- PbInFeF6 (P3m1, no. 156): r²SCAN+rVV10 computed band gap 0.6 eV
- RbPtO6Br (P312, no. 149): r²SCAN computed lowest direct band-gap energy E_dir 1.839 eV
- Hf2TaZr3N6 (R32, no. 155): GGA-PBEsol E_f -1.8 eV atom⁻¹
- LaNi4Zn (Cmmm, no. 65): MACE-MPA-0 (machine-learned potential) E_f -0.3 eV atom⁻¹
- Sc6Sn2SiTe3 (C2/m, no. 12), at 2 GPa: r²SCAN (remark: without LO-TO splitting) ω_max(Γ) 306 cm^-1
- LiSrAs (P63/mmc): revTPSS E_f -1.1 eV atom⁻¹
- BaPbF4 (P4/mmm, no. 123): r²SCAN lowest optical-branch frequency at the BZ center (negative for an imaginary mode) 39.85 cm^-1, mean clamped-ion dielectric constant 2.693, mean long-wavelength refractive index 1.641, linear birefringence (e-ray index minus o-ray index) -0.020
- Ag2SiSe3 (P2_1/c, no. 14), uniaxial [010] strain of -2.4%: r²SCAN lowest optical-branch frequency at the BZ center (negative for an imaginary mode) 23.14 cm^-1
- Pb5SnS2Te4 (Pm), -3.6% biaxial strain in the (100) plane: PET-OMAD-S (machine-learned potential) (remark: without LO-TO splitting) ω_max(Γ) 183 cm^-1
- CaMgZn (I4mm, no. 107), in the CaMgCu lattice: LDA mean density of states in a window of roughly ±0.2 eV centred on EF 0.523 states/eV per atom, mean Fermi speed 5.862 10⁵ m/s
- Zn2GaPN4 (I-4, no. 82): GGA-PBEsol Debye temperature from elastic constants 649.6 K
- MnIr2 (Cmmm, no. 65): vdW-DF-C09 (remark: doubtful: it includes the strain energy of another functional's geometry) E_f -0.1 eV atom⁻¹
- Ti3Ir2NiAl3 (P-62m, no. 189), +1.5% (0001) biaxial strain: r²SCAN computed band gap 0.0 eV
- SrCa2Se3 (P-3m1, no. 164): r²SCAN cell volume per atom 28 Å^3/atom
- alpha-silver aluminate, under biaxial strain of +1.6% in the (0001) plane, other dimensions fixed: GGA-PBEsol computed lowest direct band-gap energy E_dir 2.858 eV
- MgZnS2 (R3m): LAK computed band gap 3.5 eV